Calculated properties

Task: estimate the DFT (r2SCAN) result for Sc5Ge4 in Cmce.
Answer: phonon-limited resistivity along the most conductive direction at room temperature 36.76 uOhm cm

Q: What does DFT (r2SCAN) give for zirconium digermanide in Cmcm?
A: The phonon-limited resistivity along the most conductive direction at room temperature is 19.96 uOhm cm.

Task: estimate the DFT (PBEsol) result for CuLuAs2 in P4/nmm.
Answer: phonon-limited resistivity along the most conductive direction at room temperature 12.56 uOhm cm, ratio of the largest to the smallest principal resistivity 6.54, Ziman resistivity ρ_e-ph at T = 77 K 2.82 uOhm cm, relative temperature coefficient of the electron-phonon resistivity, d(ln ρ)/dT, at room temperature 0.358 % per K, Drude relaxation time at room temperature 9.5 fs and unscreened plasma energy ħω_p calculated with the PBEsol functional 5.43 eV

Task: estimate the DFT (PBEsol) result for ordered YSe0.8S0.2 in R-3m.
Answer: phonon-limited resistivity along the most conductive direction at room temperature 32.86 uOhm cm, ratio of the largest to the smallest principal resistivity 1.22, Ziman resistivity ρ_e-ph at T = 77 K 6.67 uOhm cm, relative temperature coefficient of the electron-phonon resistivity, d(ln ρ)/dT, at room temperature 0.350 % per K, Drude relaxation time at room temperature 5.0 fs and unscreened plasma energy ħω_p calculated with the PBEsol functional 5.28 eV

Q: What does DFT (PBEsol) give for Pd5AlI2 in I4/mmm?
A: The phonon-limited resistivity along the most conductive direction at room temperature is 44.38 uOhm cm, the ratio of the largest to the smallest principal resistivity is 2.87, the Ziman resistivity ρ_e-ph at T = 77 K is 11.72 uOhm cm, the relative temperature coefficient of the electron-phonon resistivity, d(ln ρ)/dT, at room temperature is 0.346 % per K, the Drude relaxation time at room temperature is 17.9 fs and the unscreened plasma energy ħω_p calculated with the PBEsol functional is 2.20 eV.

Q: What does DFT (PBEsol) give for Al3CuCo in P3m1?
A: The phonon-limited resistivity along the most conductive direction at room temperature is 5.74 uOhm cm, the ratio of the largest to the smallest principal resistivity is 1.62, the Ziman resistivity ρ_e-ph at T = 77 K is 0.55 uOhm cm, the relative temperature coefficient of the electron-phonon resistivity, d(ln ρ)/dT, at room temperature is 0.410 % per K, the Drude relaxation time at room temperature is 33.6 fs and the unscreened plasma energy ħω_p calculated with the PBEsol functional is 4.70 eV.

Task: estimate the DFT (PBEsol) result for Ta4ScC4 in I4/m.
Answer: phonon-limited resistivity along the most conductive direction at room temperature 7.74 uOhm cm, ratio of the largest to the smallest principal resistivity 2.32, Ziman resistivity ρ_e-ph at T = 77 K 1.37 uOhm cm, relative temperature coefficient of the electron-phonon resistivity, d(ln ρ)/dT, at room temperature 0.442 % per K, Drude relaxation time at room temperature 24.5 fs and unscreened plasma energy ħω_p calculated with the PBEsol functional 4.00 eV

Task: estimate the DFT (PBEsol) result for Fe3AlH in Pm-3m.
Answer: phonon-limited resistivity along the most conductive direction at room temperature 30.23 uOhm cm

Task: estimate the DFT (r2SCAN) result for Sc3As2Se in Pmmn (spin-orbit: if heavy).
Answer: phonon-limited resistivity along the most conductive direction at room temperature 19.07 uOhm cm, ratio of the largest to the smallest principal resistivity 1.39, electrical resistivity due to phonon scattering at 77 K in the Ziman approximation, using r2SCAN with any correction for spin-orbit interaction 2.58 uOhm cm, (1/ρ)(dρ/dT) of the phonon-limited resistivity at room temperature in r2SCAN with any SOC correction 0.379 % per K, r2SCAN Drude scattering time τ of electrons at room temperature, including any SOC correction 15.1 fs and plasma energy ħω_p calculated with r2SCAN, including any SOC shift 3.80 eV

Task: estimate the DFT (PBEsol) result for CrB-type niobium monoboride.
Answer: phonon-limited resistivity along the most conductive direction at room temperature 7.70 uOhm cm, ratio of the largest to the smallest principal resistivity 1.51, Ziman resistivity ρ_e-ph at T = 77 K 0.56 uOhm cm, relative temperature coefficient of the electron-phonon resistivity, d(ln ρ)/dT, at room temperature 0.458 % per K, Drude relaxation time at room temperature 23.1 fs and unscreened plasma energy ħω_p calculated with the PBEsol functional 4.89 eV

Task: estimate the DFT (PBEsol) result for Al2Ti5C3 in R-3m.
Answer: phonon-limited resistivity along the most conductive direction at room temperature 10.80 uOhm cm, ratio of the largest to the smallest principal resistivity 6.75, Ziman resistivity ρ_e-ph at T = 77 K 0.92 uOhm cm, relative temperature coefficient of the electron-phonon resistivity, d(ln ρ)/dT, at room temperature 0.452 % per K, Drude relaxation time at room temperature 28.3 fs and unscreened plasma energy ħω_p calculated with the PBEsol functional 3.39 eV

Q: What does DFT (PBEsol) give for Pt6FeTa in P4/mmm?
A: The phonon-limited resistivity along the most conductive direction at room temperature is 19.06 uOhm cm, the mean spin polarization of the phonon-limited electrical conductivity is 31 %, the magnitude of the mean spin polarization P of the phonon-limited conductivity is 31 % and the largest phonon-limited transport spin polarisation along any direction is 47 %.

Q: What does DFT (r2SCAN) give for Zn4Sr3 in Immm (spin-orbit: if heavy)?
A: The phonon-limited resistivity along the most conductive direction at room temperature is 32.35 uOhm cm, the ratio of the largest to the smallest principal resistivity is 1.88, the electrical resistivity due to phonon scattering at 77 K in the Ziman approximation, using r2SCAN with any correction for spin-orbit interaction is 9.03 uOhm cm, the (1/ρ)(dρ/dT) of the phonon-limited resistivity at room temperature in r2SCAN with any SOC correction is 0.343 % per K, the r2SCAN Drude scattering time τ of electrons at room temperature, including any SOC correction is 7.1 fs and the plasma energy ħω_p calculated with r2SCAN, including any SOC shift is 4.00 eV.

Q: What does DFT (r2SCAN) give for gamma-molybdenum monocarbide?
A: The phonon-limited resistivity along the most conductive direction at room temperature is 7.78 uOhm cm.

Task: estimate the DFT (PBEsol) result for NiOsO4 in Cmmm.
Answer: phonon-limited resistivity along the most conductive direction at room temperature 30.71 uOhm cm, mean spin polarization of the phonon-limited electrical conductivity -7 %, magnitude of the mean spin polarization P of the phonon-limited conductivity 7 % and largest phonon-limited transport spin polarisation along any direction 65 %

Task: estimate the DFT (r2SCAN) result for Zr3ScN4 in Pm-3m.
Answer: phonon-limited resistivity along the most conductive direction at room temperature 12.72 uOhm cm